*CH₃C(O)₂CHC(CH)O + *O → *CH₃C(O)₂CC(CH)O + *OH on Ru(101̄5) by harmonic transition-state theory on RPBE//rev-vdW-DF2 => log10 of the forward reaction rate per site in s⁻¹ at unit coverages and 200 °C -6.1, log10 of the forward reaction rate per site in s⁻¹ at unit coverages and 300 °C -2.7, log10 of the forward reaction rate per site in s⁻¹ at unit coverages and 400 °C -0.3, log10 k_b (s⁻¹ per site, unit coverages) at 300 °C -1.7
ALD surface step MoF₆* + H* → MoF₅* + HF* on Mo(321) with 10.8 nm⁻² of preadsorbed H, 1.11 nm² cell by harmonic transition-state theory on RPBE//rev-vdW-DF2 (remark: an adsorbed state may be short-lived; a ligand has nearly left the adsorbed molecule; the barrier may be too low, as DFT didn't follow the whole path; only an estimate, as no saddle converged; may be too fast, as any rise to the separated fragments isn't counted) => log10 of the forward reaction rate per site in s⁻¹ at unit coverages and 200 °C -1.7, log10 of the forward reaction rate per site in s⁻¹ at unit coverages and 300 °C 1.1, log10 of the forward reaction rate per site in s⁻¹ at unit coverages and 400 °C 3.0